Simulation summary

trigonal HfSe₆VZr [P312] by HSE06 → calculated band gap 0.00 eV
tetragonal CGeO₄ [I4̄] by r2SCAN → formation energy -1.40 eV per atom
monoclinic PtSi₂ [C2/m] by PET-OMat-S (machine-learned potential) → formation energy -0.35 eV per atom
rhombohedral In₃Se₄ [R3̄m] by HSE06+D3(BJ) → density of states within about 0.2 eV of the Fermi level 0.147 states/eV per atom
monoclinic Br₆Cd₃HfSe₂ [P2₁/c] by MS1 (remark: doubtful: it includes the strain energy of another functional's geometry) → formation energy -1.01 eV per atom
triclinic BiCrO₅Sb [P1̄] by PBE+U → lattice constant a 5.297 Å, lattice constant b 6.689 Å, lattice constant c 7.665 Å
tetragonal MoO₆Sc₂ [I4̄2m] by PBEsol → hole mass (harmonic mean over directions) 1.888 m_e
hexagonal Li₂NbS₄V [P6̄m2] by PBEsol → lowest optical phonon at the zone centre (negative if imaginary) 66.03 cm⁻¹
LuNi2TaO6 [R3] by CHGNet 0.3.0 (machine-learned potential) → elastic constant C44 54.58 GPa, Poisson's ratio (Hill average) 0.337, longitudinal speed of sound in a polycrystal 4.975 km/s, transverse speed of sound in a polycrystal 2.467 km/s, elastic Debye temperature 365.0 K
AgCu2GaTe4 [I-42m] by SevenNet-0 (machine-learned potential) → volume 28.4 Å³ per atom
tetragonal Co₂MnTl₃ [P4/mmm] by HISS (remark: doubtful) → volume 20.7 Å³ per atom
Au2In2S3Te [C2] by PBEsol (remark: doubtful) → static dielectric constant 15.9
monoclinic HfSSe₂TaTe [Pm], (001) plane strained biaxially by +2.4%, remaining dimensions unchanged by HSE06 → density of states within about 0.4 eV of the Fermi level 0.392 states/eV per atom
Na2SrMnP2O8 [P-3m1], on the lattice of Na2BaMnP2O8 by HLE16 → largest spin moment on one atom 4.706 μB
tetragonal ClGdO [P4/nmm], +1.5% [001] uniaxial strain by PBEsol → largest spin moment on one atom 6.780 μB, energy relative to the unstrained cell 0.569 meV/atom, uniaxial stress, positive in tension 0.827 GPa
tetragonal Ag₈Ni [I4/mmm] by HSE12 → volume 16.9 Å³ per atom
double perovskite IrLa₂O₆Zn, external pressure of 5 GPa by MACE-MPA-0 (machine-learned potential) → volume 12.6 Å³ per atom
HfMoSe3Te [P3m1] by HSE06 → calculated band gap 0.00 eV
MnB2 [P6/mmm] by MS0 → formation energy -0.29 eV per atom; vs experiment: formation enthalpy -94.2 kJ/mol (298 K)
InGaMgO4 [R3m], +0.8% biaxial strain in the (0001) plane by revTPSS → electron effective mass 0.23 electron masses
hexagonal CuHfIn [P6̄2m] by PBEsol → volume 17.6 Å³ per atom
tetragonal O₂Ru [P4₂/mnm], (001) plane strained biaxially by -3%, remaining dimensions unchanged by r2SCAN → density of states within about 0.2 eV of the Fermi level 0.461 states/eV per atom, energy relative to the unstrained cell 38.39 meV/atom, mean in-plane stress, positive in tension -20.63 GPa
orthorhombic Ir₃La₂Pd₄ [Fmmm] by PBEsol → density of states within about 0.2 eV of the Fermi level 0.828 states/eV per atom
monoclinic Au₂CaGeS₂Se₂ [C2], ε_biax = +2.4% in the (100) plane by rev-vdW-DF2 → volume 25.0 Å³ per atom